DFT results

Compound, Space group, Case, Theory, Volume [Å³/atom]
Mg2BeZn2Te5, "I-4m2, No. 119", -0.8% uniaxial strain along [110], r2SCAN, 29.2
Ag7Ga2, "P-3m1, No. 164", -, PET-OMat-S (machine-learned potential), 17.6
ScPt2Hg, "P4/mmm, No. 123", -, PET-MAD-S 1.6 (machine-learned potential), 17.4
Mg3Pb4S7, R-3m, -, PET-MAD-S 1.6 (machine-learned potential), 22.7
Ti4PtGa, I422, +0.8% biaxial strain in the (110) plane, SevenNet-l3i5 (machine-learned potential), 17.0
B4PAsSb2, "Amm2, No. 38", -, r2SCAN, 15.3
monoclinic AlNbO4, C2/m, +0.8% uniaxial strain along [010], PET-OMat-S (machine-learned potential), 12.3
Au5Ag4Sb, "P3m1, No. 156", at 4 GPa, r2SCAN, 19.8
NbMo2O6, "P42/mnm, No. 136", -, PBEsol, 11.2
Hf3Mn2Pd, P4/mmm, +2% biaxial strain in the (110) plane, r2SCAN, 16.6
ScSiGeTaO8, "I-4m2, No. 119", +1.6% biaxial strain in the (001) plane, r2SCAN, 11.1
Sc3CoAg2, "Cmmm, No. 65", +1.2% biaxial strain in the (001) plane, HSE06, 18.6